Calculated properties

Within ωB97M-V/SMD//B3LYP-D4 with 12 explicit outer waters, the aqueous ligand exchange [Ga(H2O)6]³⁺ + C4H2O4²⁻ → [Ga(C4H2O4)(H2O)4]⁺ + 2 H2O (ligand, in any protonation state: maleate) (remark: this method missed its lab check; the method's mean absolute error on like measurements is 1.8 log units) is found to have a decadic logarithm of the complexation constant at 25 °C of 8.2 and a Δ_rG⦵(25 °C) of -46.6 kJ/mol.

the displacement of one H2O from [Mg(H2O)6]²⁺(aq) by HO2⁻(aq) to form [Mg(HO2)(H2O)5]⁺(aq) (ligand, in any protonation state: peroxide) was studied in PBE0-D3(BJ)/SMD//B3LYP-D4 with 12 explicit outer waters (remark: the same calculation in ωB97M-V/SMD missed its lab check; the method's mean absolute error on like measurements is 2.2 log units), where its decadic logarithm of the complexation constant at 25 °C equals 3.2.

the conversion of [Fe(H2O)6]²⁺ to [Fe(C2H8N2)(H2O)4]²⁺ in water with uptake of one C2H8N2 and loss of 2 H2O (ligand, in any protonation state: ethylenediamine) was studied in r2SCAN-D4/SMD//B3LYP-D4 with no outer waters (remark: the same calculation in ωB97M-V/SMD missed its lab check; the method's mean absolute error on like measurements is 8.8 log units), where its decadic logarithm of the complexation constant at 25 °C equals 10.5.

Within r2SCAN-D4/SMD//B3LYP-D4 with 12 explicit outer waters, [Pd(H2O)4]²⁺ + NH3 ⇌ [Pd(NH3)(H2O)3]²⁺ + H2O in water (remark: the same calculation in ωB97M-V/SMD missed its lab check; the method's mean absolute error on like measurements is 1.9 log units; a structure keeps a stray imaginary mode) is found to have a decadic logarithm of the complexation constant at 25 °C of 10.2.

Within ωB97M-V/SMD//B3LYP-D4 with no outer waters, the aqueous equilibrium [ZnCl3(H2O)]⁻ + Cl⁻ ⇌ [ZnCl4]²⁻ + H2O (remark: this method missed its lab check; the method's mean absolute error on like measurements is 8.1 log units) is found to have a decadic logarithm of the complexation constant at 25 °C of 5.1 and a Δ_rG⦵(25 °C) of -29.3 kJ/mol.

Within r2SCAN-D4/SMD//B3LYP-D4 with no outer waters, the substitution of CH3O3S⁻ for H2O in aqueous [Ga(H2O)6]³⁺ to form [Ga(CH3O3S)(H2O)5]²⁺ (ligand, in any protonation state: methanesulfonate) (remark: the same calculation in ωB97M-V/SMD missed its lab check; the method's mean absolute error on like measurements is 8.8 log units) is found to have a decadic logarithm of the complexation constant at 25 °C of 5.1.

Within ωB97M-V/SMD//B3LYP-D4 with 12 explicit outer waters plus a DLPNO-CCSD(T) correction found without them, the aqueous ligand exchange [Sc(H2O)7]³⁺ + C2O4²⁻ → [Sc(C2O4)(H2O)5]⁺ + 2 H2O (ligand, in any protonation state: oxalate) (remark: the same calculation in ωB97M-V/SMD missed its lab check; the method's mean absolute error on like measurements is 2.3 log units) is found to have a decadic logarithm of the complexation constant at 25 °C of 14.5.

Within ωB97M-V/SMD//B3LYP-D4 with no outer waters, the aqueous-phase ligand substitution [Hg(H2O)6]²⁺ + C5H7O2⁻ → [Hg(C5H7O2)(H2O)]⁺ + 5 H2O (ligand, in any protonation state: acetylacetonate) (remark: this method missed its lab check; the method's mean absolute error on like measurements is 8.1 log units) is found to have a decadic logarithm of the complexation constant at 25 °C of 21.0 and a Δ_rG⦵(25 °C) of -119.7 kJ/mol.

the aqueous-phase ligand substitution [Cu(H2O)6]²⁺ + C6H4N3⁻ → [Cu(C6H4N3)(H2O)4]⁺ + 2 H2O (ligand, in any protonation state: benzotriazole) was studied in r2SCAN-D4/SMD//B3LYP-D4 with no outer waters (remark: the same calculation in ωB97M-V/SMD missed its lab check; the method's mean absolute error on like measurements is 8.8 log units), where its decadic logarithm of the complexation constant at 25 °C equals 13.4.

the conversion of [Ni(C2H8N2)(H2O)4]²⁺ to [Ni(C2H8N2)2(H2O)2]²⁺ in water with uptake of one C2H8N2 and loss of 2 H2O (ligand, in any protonation state: ethylenediamine) was studied in r2SCAN-D4/SMD//B3LYP-D4 with no outer waters (remark: the same calculation in ωB97M-V/SMD missed its lab check; the method's mean absolute error on like measurements is 8.8 log units), where its decadic logarithm of the complexation constant at 25 °C equals 12.2.

[Zn(H2O)6]²⁺ + C2H3N3 ⇌ [Zn(C2H3N3)(H2O)5]²⁺ + H2O in water (ligand, in any protonation state: 1,2,3-triazole) was studied in ωB97M-V/SMD//B3LYP-D4 with 12 explicit outer waters (remark: this method missed its lab check; the method's mean absolute error on like measurements is 1.8 log units), where its decadic logarithm of the complexation constant at 25 °C equals 2.3 and its Δ_rG⦵(25 °C) equals -13.1 kJ/mol.

Within PBE0-D3(BJ)/SMD//B3LYP-D4 with 12 explicit outer waters, the aqueous equilibrium [Zn(C2H3N3)(H2O)5]²⁺ + C2H3N3 ⇌ [Zn(C2H3N3)2(H2O)4]²⁺ + H2O (ligand, in any protonation state: 1,2,4-triazole) (remark: the same calculation in ωB97M-V/SMD missed its lab check; the method's mean absolute error on like measurements is 2.2 log units) is found to have a decadic logarithm of the complexation constant at 25 °C of 0.8.

the aqueous equilibrium [Mn(H2O)6]³⁺ + NH3 ⇌ [Mn(NH3)(H2O)5]³⁺ + H2O was studied in r2SCAN-D4/SMD//B3LYP-D4 with no outer waters (remark: the same calculation in ωB97M-V/SMD missed its lab check; the method's mean absolute error on like measurements is 8.8 log units), where its decadic logarithm of the complexation constant at 25 °C equals 11.4.

the aqueous equilibrium [Cu(H2O)4]⁺ + C5H7NO4²⁻ ⇌ [Cu(C5H7NO4)(H2O)]⁻ + 3 H2O (ligand, in any protonation state: L-glutamate) was studied in ωB97M-V/C-PCM//B3LYP-D4 with no outer waters (remark: the same calculation in ωB97M-V/SMD missed its lab check), where its decadic logarithm of the complexation constant at 25 °C equals 16.3.

Within r2SCAN-D4/SMD//B3LYP-D4 with no outer waters, the aqueous-phase complex formation step [FeF(H2O)5]⁺ + F⁻ ⇄ [FeF2(H2O)4] + H2O (remark: the same calculation in ωB97M-V/SMD missed its lab check; the method's mean absolute error on like measurements is 8.8 log units) is found to have a decadic logarithm of the complexation constant at 25 °C of 14.0.

Within r2SCAN-D4/SMD//B3LYP-D4 with 12 explicit outer waters, [Ni(H2O)6]²⁺ + C3H4N2 ⇌ [Ni(C3H4N2)(H2O)5]²⁺ + H2O in water (ligand, in any protonation state: imidazole) (remark: the same calculation in ωB97M-V/SMD missed its lab check; the method's mean absolute error on like measurements is 1.9 log units) is found to have a decadic logarithm of the complexation constant at 25 °C of 4.7.

Within LC-ωPBE-D3(BJ)/SMD//B3LYP-D4 with no outer waters, the conversion of [Cu(H2O)4]⁺ plus N2H4 to [Cu(N2H4)(H2O)2]⁺ plus 2 H2O in aqueous medium (ligand, in any protonation state: hydrazine) (remark: the same calculation in ωB97M-V/SMD missed its lab check; the method's mean absolute error on like measurements is 8.8 log units) is found to have a decadic logarithm of the complexation constant at 25 °C of 8.2.

the complexation equilibrium [VO(H2O)5]²⁺ + Cl⁻ ⇌ [VOCl(H2O)4]⁺ + H2O in water was studied in ωB97M-V/C-PCM//B3LYP-D4 with no outer waters (remark: the same calculation in ωB97M-V/SMD missed its lab check), where its decadic logarithm of the complexation constant at 25 °C equals 10.0.

Within LC-ωPBE-D3(BJ)/SMD//B3LYP-D4 with no outer waters, the aqueous equilibrium [Ce(H2O)9]⁴⁺ + C2H6O7P2²⁻ ⇌ [Ce(C2H6O7P2)(H2O)7]²⁺ + 2 H2O (ligand, in any protonation state: 1-hydroxyethane-1,1-diphosphonate) (remark: the same calculation in ωB97M-V/SMD missed its lab check; the method's mean absolute error on like measurements is 8.8 log units) is found to have a decadic logarithm of the complexation constant at 25 °C of 30.2.

the aqueous equilibrium [In(H2O)6]³⁺ + CH3S⁻ ⇌ [In(CH3S)(H2O)5]²⁺ + H2O (ligand, in any protonation state: methanethiolate) was studied in PBE0-D3(BJ)/SMD//B3LYP-D4 with no outer waters (remark: the same calculation in ωB97M-V/SMD missed its lab check; the method's mean absolute error on like measurements is 8.8 log units), where its decadic logarithm of the complexation constant at 25 °C equals 27.0.

Within ωB97M-V/SMD//B3LYP-D4 with no outer waters, the aqueous equilibrium [Zr(H2O)8]⁴⁺ + F⁻ ⇌ [ZrF(H2O)7]³⁺ + H2O (remark: this method missed its lab check; the method's mean absolute error on like measurements is 8.1 log units) is found to have a decadic logarithm of the complexation constant at 25 °C of 27.4 and a Δ_rG⦵(25 °C) of -156.3 kJ/mol.

Within PBE0-D3(BJ)/SMD//B3LYP-D4 with 12 explicit outer waters, the aqueous equilibrium [Co(NH3)5(H2O)]²⁺ + NH3 ⇌ [Co(NH3)6]²⁺ + H2O (remark: the same calculation in ωB97M-V/SMD missed its lab check; the method's mean absolute error on like measurements is 2.2 log units; a structure keeps a stray imaginary mode) is found to have a decadic logarithm of the complexation constant at 25 °C of 0.1.

the aqueous equilibrium [Ni(H2O)6]²⁺ + C8H4O4²⁻ ⇌ [Ni(C8H4O4)(H2O)5] + H2O (ligand, in any protonation state: phthalate) was studied in ωB97M-V/SMD//B3LYP-D4 with no outer waters (remark: this method missed its lab check; the method's mean absolute error on like measurements is 8.1 log units), where its decadic logarithm of the complexation constant at 25 °C equals 12.4 and its Δ_rG⦵(25 °C) equals -70.9 kJ/mol.

Within ωB97M-V/SMD//B3LYP-D4 with no outer waters, the conversion of [Cu(H2O)4]⁺ plus C2H4N4 to [Cu(C2H4N4)(H2O)2]⁺ plus 2 H2O in aqueous medium (ligand, in any protonation state: 3-amino-1,2,4-triazole) (remark: this method missed its lab check; the method's mean absolute error on like measurements is 8.1 log units) is found to have a decadic logarithm of the complexation constant at 25 °C of 6.5 and a Δ_rG⦵(25 °C) of -37.4 kJ/mol.

the aqueous-phase ligand exchange [Cu(NO3)(H2O)3] + NO3⁻ ⇌ [Cu(NO3)2(H2O)2]⁻ + H2O (ligand, in any protonation state: nitrate) was studied in PBE0-D3(BJ)/SMD//B3LYP-D4 with 12 explicit outer waters (remark: the same calculation in ωB97M-V/SMD missed its lab check; the method's mean absolute error on like measurements is 2.2 log units), where its decadic logarithm of the complexation constant at 25 °C equals 0.6.

Within LC-ωPBE-D3(BJ)/SMD//B3LYP-D4 with no outer waters, [Fe(H2O)6]²⁺ + C3H4N2 ⇌ [Fe(C3H4N2)(H2O)5]²⁺ + H2O in water (ligand, in any protonation state: imidazole) (remark: the same calculation in ωB97M-V/SMD missed its lab check; the method's mean absolute error on like measurements is 8.8 log units) is found to have a decadic logarithm of the complexation constant at 25 °C of 3.8.

the formation of [Co(C6H5N3)(H2O)5]³⁺ from [Co(H2O)6]³⁺ and C6H5N3 in water with loss of H2O (ligand, in any protonation state: benzotriazole) was studied in ωB97M-V/SMD//B3LYP-D4 with 12 explicit outer waters (remark: this method missed its lab check; the method's mean absolute error on like measurements is 1.8 log units), where its decadic logarithm of the complexation constant at 25 °C equals 2.6 and its Δ_rG⦵(25 °C) equals -14.8 kJ/mol.

the reaction of [Cu(H2O)4]⁺ with C6H4NO2⁻ in water yielding dissolved [Cu(C6H4NO2)(H2O)] plus 3 H2O (ligand, in any protonation state: picolinate) was studied in ωB97M-V/SMD//B3LYP-D4 with 12 explicit outer waters (remark: this method missed its lab check; the method's mean absolute error on like measurements is 1.8 log units), where its decadic logarithm of the complexation constant at 25 °C equals 5.1 and its Δ_rG⦵(25 °C) equals -29.2 kJ/mol.

Within PBE0-D3(BJ)/SMD//B3LYP-D4 with 12 explicit outer waters, the aqueous equilibrium [Au(NH3)(H2O)]⁺ + NH3 ⇌ [Au(NH3)2]⁺ + H2O (remark: the same calculation in ωB97M-V/SMD missed its lab check; the method's mean absolute error on like measurements is 2.2 log units) is found to have a decadic logarithm of the complexation constant at 25 °C of 11.8.

the aqueous equilibrium [Cu(H2O)4]⁺ + C3H6NO2⁻ ⇌ [Cu(C3H6NO2)(H2O)] + 3 H2O (ligand, in any protonation state: L-alaninate) was studied in ωB97M-V/C-PCM//B3LYP-D4 with no outer waters (remark: the same calculation in ωB97M-V/SMD missed its lab check), where its decadic logarithm of the complexation constant at 25 °C equals 13.1.

the aqueous-phase ligand substitution [Ni(H2O)6]²⁺ + C3H5O3⁻ → [Ni(C3H5O3)(H2O)4]⁺ + 2 H2O (ligand, in any protonation state: L-lactate) was studied in PBE0-D3(BJ)/SMD//B3LYP-D4 with 12 explicit outer waters (remark: the same calculation in ωB97M-V/SMD missed its lab check; the method's mean absolute error on like measurements is 2.2 log units), where its decadic logarithm of the complexation constant at 25 °C equals 7.2.

Within ωB97M-V/SMD//B3LYP-D4 with 12 explicit outer waters, the conversion of aqueous [Cr(HO2)2(H2O)4]⁺ and HO2⁻ into dissolved [Cr(HO2)3(H2O)3] plus H2O (ligand, in any protonation state: peroxide) (remark: this method missed its lab check; the method's mean absolute error on like measurements is 1.8 log units) is found to have a decadic logarithm of the complexation constant at 25 °C of 3.9 and a Δ_rG⦵(25 °C) of -22.3 kJ/mol.